Simulation summary

Calculations on MoI<sub>3</sub>(ads) on the mixed Mo–Si termination of tetragonal MoSi<sub>2</sub>(110) with RPBE//rev-vdW-DF2 (remark: the same calculation in rev-vdW-DF2 missed its lab check) yield an energy of adsorption (negative = exothermic) of -3.84 eV and a formation energy (reference species: Mo(s), HI(g), H<sub>2</sub>(g)) of -3.50 eV.
With PBEsol on HSE06 geometries, we obtain for interstitial Si in zinc-blende SiGe (F-43m) (an ordered alloy, charge +1, spin 1/2, about C1 symmetry, nucleus: Si with 3 Ge at 2.35 to 2.49 Å and 1 Si at 2.41 Å, with the most spin) (remark: this charge is never the stable one; sensitive to the k-mesh) a Voronoi spin population of the atom of 0.195 electrons.